MnCoPt3Pd3 in P-4m2, [001] axis strained uniaxially by -3.6% by DFT (PBE) -> average transverse strain 1.498 %
Fe3TeO6 in R3, [0001] axis strained uniaxially by +0.75% by DFT (PBE) -> average transverse strain -0.285 %
In3GaTe2Se2 in P3m1, [11-20] axis strained uniaxially by +1.6% by PBE+D3(BJ) -> average transverse strain -0.426 %
BaSrPt2As2 in P-3m1, [11-20] axis strained uniaxially by -3% by DFT (PBEsol) -> average transverse strain 1.161 %
Cs2SnGeI6 in P4/m, [001] axis strained uniaxially by -2% by DFT (PBE) -> average transverse strain 0.538 %
TaNbCN in P3m1, [1-100] axis strained uniaxially by +0.5% by DFT (PBE) -> average transverse strain -0.110 %
CsScMo2O8 in P-3m1, [1-100] axis strained uniaxially by -0.5% by DFT (PBE) -> average transverse strain 0.180 %
Li2TiWO6 in R3, [0001] axis strained uniaxially by +1.2% by DFT (PBE) -> average transverse strain -0.275 %
CoNi4Si10 in R-3m, [0001] axis strained uniaxially by -1% by DFT (PBEsol) -> average transverse strain 0.227 %
InAlPAs in P3m1, +3% uniaxial strain along [11-20] by DFT (PBE) -> average transverse strain -0.769 %
Se in P3121, +1% uniaxial strain along [0001] by PBE+D3(BJ) -> average transverse strain -0.559 %
Co3Ge2S2 in R-3m, -1.2% uniaxial strain along [0001] by DFT (PBEsol) -> average transverse strain 0.361 %
Al2AsSb in R3m, +1% uniaxial strain along [11-20] by DFT (PBE) -> average transverse strain -0.239 %
Mo2S2SeTe in P3m1, [0001] axis strained uniaxially by -2% by PBE+D3(BJ) -> average transverse strain 0.131 %
GaBAsP in R3m, [1-100] axis strained uniaxially by -0.75% by r2SCAN+rVV10 -> average transverse strain 0.134 %
Co4Hf4Si7 in I4/mmm, -1% uniaxial strain along [001] by DFT (PBEsol) -> average transverse strain 0.186 %